Computed values

When Mo24Si7P (space group Im-3, cubic) is calculated with DFT-PBEsol, the net spin moment is 0.00 μ_B/atom.
When Zn4Ag8Ca (space group I4/mmm, tetragonal) is calculated with DFT (r2SCAN), the net spin moment is 0.00 μ_B/atom.
We ran DFT (r2SCAN) on Bi3SmO6 (space group R3, rhombohedral) (remark: 4f moments left out) and found that its net spin moment is 0.00 μ_B/atom.
We ran DFT (r2SCAN) on Mo2W (space group Fmmm, orthorhombic) and found that its net spin moment is 0.00 μ_B/atom.